orthorhombic Sr3Pd2Ag9 (Immm, orthorhombic) | r²SCAN | width of the hyperbolic region 0.00 eV | mean ε2 over 800–2500 nm (interband only, no Drude term) 29
tetragonal Sr2Pd3Sn4Ge (P-4m2, tetragonal) | r²SCAN | width of the hyperbolic region 0.00 eV | mean ε2 over 800–2500 nm (interband only, no Drude term) 42
orthorhombic Ca2Cu2Ge3 (Cmcm, orthorhombic) | r²SCAN | width of the hyperbolic region 0.00 eV | mean ε2 over 800–2500 nm (interband only, no Drude term) 15
hexagonal Sc2Co3Pt (P6_3/mmc, hexagonal) | r²SCAN | width of the hyperbolic region 0.00 eV | mean ε2 over 800–2500 nm (interband only, no Drude term) 45
monoclinic Mg2IrZn2 (C2/c, monoclinic) | r²SCAN | width of the hyperbolic region 0.00 eV | mean ε2 over 800–2500 nm (interband only, no Drude term) 37
Nb2W5 (R-3m) | r²SCAN | width of the hyperbolic region 0.00 eV | mean ε2 over 800–2500 nm (interband only, no Drude term) 34
monoclinic Y6AuSe2S3 (C2/m, monoclinic) | r²SCAN | width of the hyperbolic region 0.00 eV | mean ε2 over 800–2500 nm (interband only, no Drude term) 31
Ti2PdN (P63/mmc) | r²SCAN | width of the hyperbolic region 0.00 eV | mean ε2 over 800–2500 nm (interband only, no Drude term) 40
monoclinic Mg4Au2In5 (P2/m, monoclinic) | r²SCAN | width of the hyperbolic region 0.00 eV | mean ε2 over 800–2500 nm (interband only, no Drude term) 75
monoclinic Sr3Pd4Al7 (C2/m, monoclinic) | r²SCAN | width of the hyperbolic region 0.00 eV | mean ε2 over 800–2500 nm (interband only, no Drude term) 39
tetragonal CaHfZn (P4/nmm, tetragonal) | r²SCAN | width of the hyperbolic region 0.00 eV | mean ε2 over 800–2500 nm (interband only, no Drude term) 26
tetragonal ordered BaMg2In1.5Ga0.5 (P-4m2, tetragonal) | r²SCAN | width of the hyperbolic region 0.00 eV | mean ε2 over 800–2500 nm (interband only, no Drude term) 26
tetragonal Ta2Nb5Pt (I4/mmm, tetragonal) | r²SCAN | width of the hyperbolic region 0.00 eV | mean ε2 over 800–2500 nm (interband only, no Drude term) 65
hexagonal HfZn3 (P6_3/mmc, hexagonal) | r²SCAN | width of the hyperbolic region 0.00 eV | mean ε2 over 800–2500 nm (interband only, no Drude term) 31
Mg8RhAu2 (C2/m) | r²SCAN | width of the hyperbolic region 0.00 eV | mean ε2 over 800–2500 nm (interband only, no Drude term) 41
monoclinic MgZr2Se4 (P2/m, monoclinic) | r²SCAN | width of the hyperbolic region 0.93 eV | mean ε2 over 800–2500 nm (interband only, no Drude term) 4.0
trigonal Sc4Pt2Zn3 (P-3m1, trigonal) | r²SCAN | width of the hyperbolic region 0.00 eV | mean ε2 over 800–2500 nm (interband only, no Drude term) 43
rhombohedral Sc8CO3N4 (R-3m, rhombohedral) | r²SCAN | width of the hyperbolic region 0.00 eV | mean ε2 over 800–2500 nm (interband only, no Drude term) 2.2
monoclinic La3Pt8Ge3 (C2/m, monoclinic) | r²SCAN | width of the hyperbolic region 0.00 eV | mean ε2 over 800–2500 nm (interband only, no Drude term) 38
rhombohedral La2Pd5Zn12 (R-3m, rhombohedral) | r²SCAN | width of the hyperbolic region 0.00 eV | mean ε2 over 800–2500 nm (interband only, no Drude term) 53
orthorhombic Mg3Hf5 (Pmm2, orthorhombic) | r²SCAN | width of the hyperbolic region 0.00 eV | mean ε2 over 800–2500 nm (interband only, no Drude term) 47
NiPdZn2 (P4/mmm) | r²SCAN | width of the hyperbolic region 0.00 eV | mean ε2 over 800–2500 nm (interband only, no Drude term) 17
Ca5YIn6 (Immm) | r²SCAN | width of the hyperbolic region 0.00 eV | mean ε2 over 800–2500 nm (interband only, no Drude term) 19
monoclinic Ba2Ni4CuSi4 (C2/m, monoclinic) | r²SCAN | width of the hyperbolic region 0.00 eV | mean ε2 over 800–2500 nm (interband only, no Drude term) 25
tetragonal YAu2Ga2 (I4/mmm, tetragonal) | r²SCAN | width of the hyperbolic region 0.00 eV | mean ε2 over 800–2500 nm (interband only, no Drude term) 27
monoclinic ordered CaAuIn1.5Ga0.5 (Cm, monoclinic) | r²SCAN | width of the hyperbolic region 0.00 eV | mean ε2 over 800–2500 nm (interband only, no Drude term) 32
orthorhombic In4GaBi2 (Cmmm, orthorhombic) | r²SCAN+rVV10 | width of the hyperbolic region 0.00 eV | mean ε2 over 800–2500 nm (interband only, no Drude term) 59
trigonal Ca3Au2Bi (P-3m1, trigonal) | r²SCAN | width of the hyperbolic region 0.00 eV | mean ε2 over 800–2500 nm (interband only, no Drude term) 29
Mg2Ir3P (R-3m) | r²SCAN | width of the hyperbolic region 0.00 eV | mean ε2 over 800–2500 nm (interband only, no Drude term) 46
orthorhombic ScAgZnSn (Pmmm, orthorhombic) | r²SCAN | width of the hyperbolic region 0.00 eV | mean ε2 over 800–2500 nm (interband only, no Drude term) 25
Y4ZrRh5 (P4/mmm) | r²SCAN | width of the hyperbolic region 0.00 eV | mean ε2 over 800–2500 nm (interband only, no Drude term) 32
orthorhombic Mg2Cu5Ga4 (Fmmm, orthorhombic) | r²SCAN | width of the hyperbolic region 0.00 eV | mean ε2 over 800–2500 nm (interband only, no Drude term) 47